Computed values

We ran HSE06 on PbMg2ZrO6 (space group R-3) and found that its computed band gap is 3.41 eV.
When CaMgHf₂O₆ (1 0 0) (space group P4₂/nmc, No. 137) is calculated with r2SCAN, the surface energy is 1.45 J/m².